Computed values

DFT (r2SCAN) gives a (100) slab of Pd2CaAs2 (thickness ≈ 9 Å, indices referred to the ordered cell, Ge substituted for the outermost As) (remark: doubtful) a density of states within about 0.2 eV of the Fermi level of 0.519 states/eV per atom.

DFT-LDA predicts that CrCS(100) (space group #31) (film thickness 7.2 Å) (remark: doubtful: the cell's symmetry or starting geometry may have kept it from a lower structure) has a density of states within about 0.2 eV of the Fermi level of 0.495 states/eV per atom.

DFT (PBE) predicts that TaN (space group #189) has a density of states within about 0.2 eV of the Fermi level of 0.097 states/eV per atom.

rev-vdW-DF2 predicts that CuO(101) (space group #131) (film thickness 10.2 Å) has a density of states within about 0.2 eV of the Fermi level of 0.587 states/eV per atom.

r²SCAN+rVV10 predicts that a (100) slab of RuO2 (with a thickness of about 9 Å) has a density of states within about 0.2 eV of the Fermi level of 0.491 states/eV per atom.

DFT-LDA gives Al4ZnNi (space group #97) a density of states within about 0.2 eV of the Fermi level of 0.353 states/eV per atom.

DFT (PBEsol) predicts that NiFe3P2(100) (space group #31) (film thickness 3.5 Å) has a density of states within about 0.2 eV of the Fermi level of 0.888 states/eV per atom, a spin polarisation near the Fermi level of -58.27 % and a largest spin moment on one atom of 2.148 μB.

DFT (PBEsol) gives the (010) surface of Ru2PAs (space group Pmn21) (11.2 Å film) a density of states within about 0.2 eV of the Fermi level of 0.820 states/eV per atom.

DFT (PBE) gives GaNiRuTi(110) (space group #99) (film thickness 6.5 Å) a density of states within about 0.2 eV of the Fermi level of 0.493 states/eV per atom.

DFT (PBE) gives MnP-type PdGe (space group #62) a density of states within about 0.2 eV of the Fermi level of 0.256 states/eV per atom.

LDA (VWN) gives the (0001) surface of hcp Co (space group P63/mmc) (8.0 Å film) a density of states within about 0.2 eV of the Fermi level of 0.871 states/eV per atom, a spin polarisation near the Fermi level of -63.00 % and a largest spin moment on one atom of 1.748 μB.

DFT-LDA predicts that the (100) surface of NiCuAl (space group Imm2) (5.5 Å film) has a density of states within about 0.2 eV of the Fermi level of 0.560 states/eV per atom.

RPBE predicts that the (100) surface of rutile VO2 (space group P42/mnm) (9.1 Å film) has a density of states within about 0.2 eV of the Fermi level of 0.378 states/eV per atom, a spin polarisation near the Fermi level of 99.64 % and a largest spin moment on one atom of 1.345 μB.

DFT (PBEsol) gives CrW2HfN2(110) (space group #99) (film thickness 4.3 Å) (remark: doubtful) a density of states within about 0.2 eV of the Fermi level of 0.680 states/eV per atom.

DFT (PBE) predicts that body-centered cubic K(110) (film thickness 18.7 Å) has a density of states within about 0.2 eV of the Fermi level of 0.880 states/eV per atom.

DFT (PBEsol) predicts that CsCl-type HgLa(110) (film thickness 8.3 Å) has a density of states within about 0.2 eV of the Fermi level of 1.075 states/eV per atom.

DFT (r2SCAN) predicts that a (100) film of TiIrO4 (about 10 Å thick ({110} on the underlying tetragonal axes), with S for the outermost O) has a density of states within about 0.2 eV of the Fermi level of 0.560 states/eV per atom.

DFT (PBE) predicts that VNb3N4(11-20) (space group #187) (film thickness 5.8 Å) has a density of states within about 0.2 eV of the Fermi level of 0.715 states/eV per atom.

DFT (PBE) predicts that the (110) surface of Co3NiB2 (space group Fmm2) (3.6 Å film) has a density of states within about 0.2 eV of the Fermi level of 1.149 states/eV per atom, a spin polarisation near the Fermi level of -60.99 % and a largest spin moment on one atom of 1.442 μB.

DFT (r2SCAN) predicts that Ni2BaAs2(001) (space group #12) (film thickness 3.9 Å) has a density of states within about 0.2 eV of the Fermi level of 0.465 states/eV per atom.

DFT (PBEsol) predicts that MoWTa(110) (space group #107) (film thickness 6.7 Å) has a density of states within about 0.2 eV of the Fermi level of 0.997 states/eV per atom.

AM05 predicts that WGe2 (space group I4/mmm) has a density of states within about 0.2 eV of the Fermi level of 0.304 states/eV per atom and a mean Fermi velocity of 4.584 10⁵ m/s.

DFT (r2SCAN) predicts that MoWSi4(100) (space group #65) (film thickness 4.5 Å) has a density of states within about 0.2 eV of the Fermi level of 0.645 states/eV per atom.

DFT (PBEsol) predicts that Ti2CN (space group P4/mmm) has a density of states within about 0.2 eV of the Fermi level of 0.318 states/eV per atom and a mean Fermi velocity of 5.920 10⁵ m/s.